DFT results

Within r2SCAN, MgHf2TiN4 [Imma] is found to have a bulk resistivity times mean free path along the axis where the product is largest of 13.7 ×10⁻¹⁶ Ω m².

cubic Eu$_2$CdTl [Fm$\bar{3}$m, cubic] was studied in r2SCAN, where its DOS(E$_F$) (with SOC) equals 0.82 per eV per atom.